{"formula": "C1 Si3 Sn4", "sg": "No. 38", "case": "ε_biax = -1% in the (001) plane", "xc": "hybrid DFT (HSE06)", "DOS near E_F (about ±0.2 eV) [states/eV per atom]": 0.037}
{"formula": "Ga2 O2 Ti5 Zr1", "sg": "No. 38", "case": "using the Hf5ZrGa2O2 cell parameters", "xc": "PBEsol+DMFT", "computed band gap E_g [eV]": 0.00}